crystal & functional & shortest C-C distance [angstrom] & shortest C-Ta distance [angstrom] & shortest Ta-Ta distance [angstrom] \\
\hline
Σ83 (119)[1-10] symmetric tilt grain boundary in rock-salt TaC & DFT-r2SCAN & 1.44 & 2.06 & 2.89 \\